Simulation summary

Compound	Space group	Case	Theory	Remark	Result
reaction Si2Cl6* → 2 SiCl3* on Si-terminated CoSi2(111) precovered with 3.4 (Cp) per nm²	-	1.49 nm² cell	harmonic transition-state theory on RPBE//rev-vdW-DF2	the layer rearranges into a higher form than its reference, and a lower one may exist; the search may have missed a lower arrangement of the layer; the barrier may be too low, as DFT didn't follow the whole path; DFT didn't follow the whole path; may be too fast, as any rise to the separated fragments isn't counted; the reactant is unbound in this method, so this means little	log10 k_fwd (s⁻¹) at 200 °C -39.1; log10 k_fwd (s⁻¹) at 300 °C -30.2; log10 k_fwd (s⁻¹) at 400 °C -23.9
polar orthorhombic (Pca21) Hf0.5Zr0.5O2 with Y on 3.12% of the cation sites and F on 1.56% of the anion sites	-	stress-free, one quasi-random Zr16Hf15YO63F cell, uniform polarization reversal through the tetragonal structure	DFT-LDA	the same calculation in r2SCAN+rVV10 missed its lab check; real films switch at far lower fields	intrinsic coercive field from max. dE/dP along the path, forward switching 13.2 MV/cm; intrinsic Ec from the steepest slope of the path (backward) 13.7 MV/cm
loss of one H atom from adsorbed C2H6 to the W(110) surface, leaving C2H5* and H*	-	-	harmonic transition-state theory on r2SCAN+rVV10//rev-vdW-DF2	the same calculation in rev-vdW-DF2 missed its lab check on barriers	log10 k_fwd (s⁻¹) at 200 °C 6.6; log10 k_fwd (s⁻¹) at 300 °C 7.5; log10 k_fwd (s⁻¹) at 400 °C 8.1; log10(k_rev/s⁻¹) at 300 °C, per site at unit coverages -1.0; log10 of the probability of reaction per surface impingement from the gas at 300 °C -4.0
the third intermediate in the aqueous cleavage of the Si-O bond of SiF3-OSi(OH)3 (a cluster model of SiO2) by HF2⁻	-	4 further explicit waters, etchant at 1 mol/L, associative path; at this point: adduct	B3LYP-D4/C-PCM	-	r(Si–O_leaving) 1.912 angstrom
monoclinic hafnium(IV) oxide	-	Ti at the Hf position complexed with interstitial O, charge +1, spin 1/2, about C1 symmetry, nucleus: O with 1 O at 1.36 Å, 1 Ti at 2.10 Å and 2 Hf at 2.35 to 2.37 Å, 1.36 Å from the atom with the most spin	HSE06 hybrid DFT	-	¹⁷O A_iso -23.6 MHz; ¹⁷O dipolar hyperfine coupling T (A∥ = a_iso + 2T) -39.2 MHz; electric quadrupole interaction constant eQV_zz/h of O-17 -15.1 MHz; quadrupolar asymmetry parameter ηQ 0.27; Voronoi atomic spin population ρ 0.199 electrons; s-projected spin magnetization within the atom's PAW sphere 0.004 electrons
α-aluminum(III) oxide	#167	Mg at the Al position complexed with N at the O position, charge +3, C1 symmetry, local vibrational mode: the highest of 2	RPBE at r2SCAN's lattice	its lab check passed, but had no case like this	harmonic frequency 1082 cm^-1
splitting of surface-bound NiCl2 into surface-bound NiCl and Cl on the Al/Ni-terminated (110) face of NiAl already carrying 22.4 adsorbed nickel atoms per square nanometer	-	0.94 nm² cell	rev-vdW-DF2	this method puts whole depositions too far uphill; the surface itself rearranges; the layer rearranges into a higher form than its reference, and a lower one may exist; an adsorbed state may be short-lived; the layer rearranges into a lower form than its reference	reaction energy with each species adsorbed separately -0.10 eV
cubic yttrium sesquioxide	#206	Sb at the Y position, on the Y site with 6 O neighbours at a mean 2.28 Å, net spin 1 μB at charge +1 and 0 μB at charge 0	HISS + one-dimensional multiphonon theory with HSE06 coupling	one charge is never the lowest (negative U); other routes probably dominate; such values missed their lab check badly, and real capture can be far faster	direct multiphonon-emission cross section for conduction-band electron capture at room temperature, q = +1 8.2e-18 cm²
HfZrO4	Pc	Mg on Hf's site next to Sr on Hf's site, polar orthorhombic phase, Hf and Zr in alternate (001) planes, charge -1, spin 1/2, about C1 symmetry, nucleus: O with 1 Hf at 2.09 Å, 2 Zr at 2.10 to 2.20 Å and 1 Mg at 2.31 Å, 2.85 Å from the atom with the most spin	DD-PBE0 on HSE06 geometries	this charge is never the stable one	¹⁷O A_iso -5.75 MHz; ¹⁷O dipolar hyperfine coupling T (A∥ = a_iso + 2T) -2.83 MHz; electric quadrupole interaction constant eQV_zz/h of O-17 -1.08 MHz; Voronoi atomic spin population ρ 0.015 electrons
transition state for the gas-phase silylation reaction CuI + SiHCl3 → Cu(SiCl3) + HI	-	singlet path	ωB97X-D3(BJ)	-	magnitude of the imaginary wavenumber 839 cm^-1; length of the additional Cu-H bond between the two reactants 1.46 angstrom; Mayer bond order of the additional Cu–H bond between the two reactants 0.59; Hirshfeld charge of the first reactant fragment 0.19 e
Cl at the coincidence interface of Ru(0001) with bcc Ta(110)	-	most stable site, one solute atom per 0.76 nm², matched at 6:5 surface cells, rotated by 19.5°, Ta strained by 0.2% and -1.8%	r2SCAN meta-GGA	an idealized interface, with no sites tried inside the Ta	minimum Cl-Ru distance from the solute 2.31 angstrom; minimum Cl-Ta distance from the solute 2.40 angstrom; net atomic charge of the Cl solute (Bader) -0.69 e; Voronoi polyhedral volume of the Cl solute atom 14.9 Å^3
aqueous oxidation of the Si-P bond of Si(OH)3-PH2 (a cluster model of phosphorus-doped silicon) by peracetic acid	-	3 further explicit waters, etchant at 1 mol/L, an alternative to the lowest path found, multistep oxidation	ωB97M-V/SMD//B3LYP-D4	this method missed its lab check	effective activation Gibbs energy at 25 °C (maximum rise above the lowest preceding minimum, reactants included) 91.2 kJ/mol
monoclinic zirconium(IV) oxide	#14	Nb at the Zr position complexed with F in an interstitial position, charge +1, spin 1/2, about C1 symmetry	DD-PBE0 on HSE06 geometries	a lower, rearranged state exists	integrated spin density summed over all F sites 0.09 electrons; integrated spin density summed over all Nb sites 0.00 electrons; integrated spin density summed over all O sites 0.93 electrons; integrated spin density summed over all Zr sites -0.02 electrons
wurtzite polymorph of ZnO with S substituting for 8.33 of every 100 anions	-	stress-free, Zn48O44S4 cell	r2SCAN meta-GGA	not checked against measurements	thickness coupling coefficient kt² 6.9 %
titanium disilicide	#70	self-supporting film (orientation (010), thickness 0.62 nm), with a the shortest axis and c the longest, 9 atomic layers, both faces Si-terminated and cut 0.72 Å above the next Ti layer, with 4.9 F atoms/nm² adsorbed in an ordered layer on the top face, 300 K, current along [100]	RPBE on rescaled r2SCAN geometries	not checked against measurements	ballistic conductance per unit width G/W 2.21 G₀/nm; area-specific ballistic conductance G_bal/A 0.275 ×10¹⁵ S/m²; ballistic G/A as a fraction of the bulk value 0.415; conductivity relative to bulk at the same constant relaxation time 0.183; ballistic conductance ratio G/G_clean (same crystallographic direction) 0.555
amorphous In-Zn-O with In:Zn = 1:1	-	O atom (bonded to 3 In and 1 Zn; 2.88 Å from the defect) at interstitial H (charge -1; as a hydroxyl; nearest metals In at 2.5 Å, In at 2.5 Å, In at 2.7 Å, Zn at 2.8 Å and In at 2.9 Å)	HSE06 on r2SCAN geometries	such values missed their lab check; a learned potential made the glass; it may ionize in a larger cell; metals trap two of the electrons, and in HSE06 such forms are almost never as stable as charge +1; the sign means little, as η is near 1	¹⁷O quadrupolar coupling constant C_Q 3.76 MHz
bare Mo(110)	-	band of the skeletal bend at C bonded to two C, Mo and N (mixed with the symmetric Mo-N stretch of NH bonded to C and two Mo; the 3rd highest in wavenumber of 3 such; one mode per cell) at the reacting site after the step aniline → NHPh* + H* (aniline dissociates at a bond to H), 1.1 nm² cell	rev-vdW-DF2	not checked against measurements; the product may have lower forms	IR intensity per cell with the field normal to the surface 0.5 km/mol
4H-carborundum	#186	As at the Si position complexed with vanadium at the Si position, 4H polytype, charge +1, spin 1/2, on the hexagonal site of Si and the quasi-cubic site of Si, about Cs symmetry, nucleus: C with 2 Si at 1.90 Å, 1 As at 1.91 Å and 1 V at 2.02 Å, 2.02 Å from the atom with the most spin	r2SCAN on HSE06 geometries	in a test radical the isotropic part was over 25% off the all-electron value	isotropic HFCC for ¹³C -16.5 MHz; dipolar ¹³C hyperfine coupling constant T (A∥ = a_iso + 2T) 1.03 MHz
bond-breaking step IrF6* → IrF5* + F* on boron-precovered iridium (111), 21.3 B nm⁻²	-	1.03 nm² cell	r2SCAN+rVV10//rev-vdW-DF2	the same calculation in rev-vdW-DF2 missed its lab check on clean surfaces' barriers; the surface itself rearranges; an adsorbed state may be short-lived; the search may have missed a lower arrangement of the layer	intrinsic activation energy of the surface step, from the adsorbed reactant 0.04 eV
IrSi	Pnma	Co migration by the vacancy mechanism, on Ir's site, paired with a vacancy of Ir, axes b < a < c	RPBE on r2SCAN geometries	not checked against measurements	vacancy–solute binding energy, positive for attraction 0.02 eV
rock-salt magnesium monoxide	-	Al at the Mg position complexed with Ti at the Mg position, charge 0, spin 3/2, about C2v symmetry, nucleus: O with 1 Al at 1.91 Å, 4 Mg at 2.02 to 2.33 Å and 1 Ti at 2.23 Å, 2.23 Å from the atom with the most spin, mean of 2 alike	HSE06 hybrid DFT	-	¹⁷O A_iso -5.02 MHz; ¹⁷O dipolar hyperfine coupling T (A∥ = a_iso + 2T) 0.99 MHz; electric quadrupole interaction constant eQV_zz/h of O-17 -1.69 MHz; quadrupolar asymmetry parameter ηQ 0.02; Voronoi atomic spin population ρ 0.066 electrons; s-projected spin magnetization within the atom's PAW sphere 0.001 electrons
Mn adatom defect in free-standing monolayer MoS2 (2H phase)	-	-	rev-vdW-DF2	its spin or shape changed in this method; not checked against measurements	binding energy of the free neutral atom to the sheet (positive if bound) 0.99 eV
one B atom on free-standing 1H-MoS2 monolayer containing one O_S substitution in the upper S sublayer	-	-	r2SCAN+rVV10	barely checked against measurements; a lower state that displaces an atom of the sheet isn't counted	binding energy Eb at the lowest-energy site (with respect to the isolated atom, positive for binding) 3.08 eV; energy relative to an adatom on the pristine sheet, at its deepest site -0.29 eV
Q³ α-cristobalite SiO2(101) surface (4.9 SiOH nm⁻²)	-	band of the bend of HfH bonded to two Cl and two O (mixed with the motion of the slab's own bonds; Si-O stretch of OH bonded to Hf and Si; one mode per cell) at the reacting site after the step O-HfCl3* + H2 → O-HfHCl2* + HCl (earlier: HfCl4 binds at O-H and loses Cl as HCl), 1.6 nm² cell	DFT (PBEsol)	not checked against measurements; the product may have lower forms; less sure, as it couples to atoms that were held	IR intensity per cell with the field normal to the surface 130 km/mol
amorphous phase of Hf2Si2O5N2	-	one He atom, at one cell's lowest site, centred 2.69 Å from the nearest atom of the undisturbed glass, closest contact He to O 2.70 Å	PBE0-D3(BJ) on r2SCAN+rVV10 geometries	not checked against measurements; a learned potential made the glass	gas insertion energy E_ins (w.r.t. the free gas, negative for binding) -0.02 eV
N vacancy with added F near the interface of Si3N4 on the polar faces of GaN	-	1.5 Å into the amorphous Si3N4 from interface 1, the Ga face, (0001), of GaN against Si3N4	HSE06 hybrid DFT	one site in one model; the defect moves or rebonds away from this site; not checked against measurements	Eb (>0 bound) vs. interstitial F at 4.7 Å in a-Si3N4, EF = E_VBM(GaN) 5.16 eV; F passivation (binding) energy vs. interstitial F at 4.7 Å depth in amorphous Si3N4, EF − EV = Eg/2 in GaN, positive if bound 2.08 eV; F dissociation energy to an interstitial site 4.7 Å into a-Si3N4, EF at the GaN CBM (positive if bound) 0.27 eV
Zn/Sb co-substituted anatase TiO2 with 1 Zn and 2 Sb on the Ti sublattice per 16 f.u.	-	lowest arrangement found, stress-free, space group C2, the ideal anatase cell's axes a ≤ b	DFT-LDA	not checked against measurements; includes local shifts around the defects	polar displacement parallel to a averaged over titanium sites 0.010 angstrom; mean polar off-centring of titanium along the b axis 0.010 angstrom; c component of the average Ti polar displacement 0.000 angstrom; polarization P from ionic displacements and formal charges 1.7 μC/cm²
amorphous In-Ga-Zn oxide (In:Ga:Zn = 10:1:1)	-	In atom (neighbours O at 2.17, 2.20, 2.21, 2.29 and 2.31 Å; H at 1.81 Å; nearest metal In at 3.36 Å; 1.81 Å from the defect) at interstitial H (charge -1; as H on metal; nearest metals In at 1.8 Å, In at 2.6 Å, In at 2.9 Å, In at 3.0 Å and In at 3.1 Å)	LAK ΔSCF on r2SCAN geometries	not checked against measurements; a learned potential made the glass; the structure isn't a minimum in HSE06; usually not the lowest form at this charge; without the cell's charged background, about 0.2 eV higher per unit of positive charge	In 3d core-level shift (CLS) from the mean In binding energy in the pristine film -0.42 eV
solid Ti(hmds)2(NMe2)Cl	-	molecular crystal, space group P21/c, 8 formula units per primitive cell, hypothetical packing copied from the Zr analogue	r2SCAN-D4//rev-vdW-DF2	the same calculation in rev-vdW-DF2 missed its lab check on differences between like compounds	sublimation energy at 0 K without ZPE 113.9 kJ/mol; subl. enthalpy (298 K, ΔE_static − 2RT approximation) 109.0 kJ/mol; D4 dispersion contribution to the static sublimation energy 83.9 kJ/mol
migration of the O atom from a deeper site toward the Sc-terminated (010) surface of ScSi	-	axes c < a < b, 1.7 O atoms/nm², from its most stable site up to 2.15 Å deep to that on the surface	r2SCAN+rVV10 + harmonic transition-state theory on rescaled rev-vdW-DF2 geometries and vibrations	not checked against measurements; run without spin, though it may be magnetic	lg(k/s⁻¹) at 200 °C -2.0; lg(k/s⁻¹) at 300 °C 0.6; lg(k/s⁻¹) at 400 °C 2.4
Si(110) terminated with one F per outermost Si atom	-	etch step (*Si)SiF3 + Br(g) → *Si• + SiBrF3(g) (Br• breaking the last Si-Si back bond; once the site has reacted with 2 F2), 1.25 nm² cell	transition-state theory on HSE06-D3(BJ)//r2SCAN+rVV10 with a CCSD(T) cluster correction	this method missed its lab check on barriers; a lower path may exist; semilocal DFT tends to lower or remove radicals' barriers; without the halogen atom's spin-orbit coupling	log10 of the rate in s⁻¹ at which a free site reacts over the barrier with the gas at 1 Torr, 25 °C -7.2; log10 of the rate in s⁻¹ at which a free site reacts over the barrier with the gas at 1 Torr, 250 °C -2.3; log10 of the rate in s⁻¹ at which a free site reacts over the barrier with the gas at 1 Torr, 600 °C 0.3
the aqueous cleavage of the Si-N bond of Si(NHSiH3)2(OH)-NHSiH3 (a cluster model of silicon nitride) by HO2⁻ (keeping its O-O bond)	-	3 further explicit waters, etchant at 1 mol/L, associative path	ωB97M-V/SMD//B3LYP-D4	this method missed its lab check; ωB97M-V's Si-N barriers are far below those from measured etch rates	ΔE‡_elec(gas) contribution to ΔG‡ (25 °C) 68.1 kJ/mol; solvation part of ΔG_act (continuum model, T = 25 °C) -16.8 kJ/mol; ZPE correction to the activation free energy at 25 °C -4.7 kJ/mol; ΔH‡_thermal (25 °C, excl. ZPE) -3.9 kJ/mol; entropy correction (-TΔS) to the Gibbs activation energy at 25 °C 11.7 kJ/mol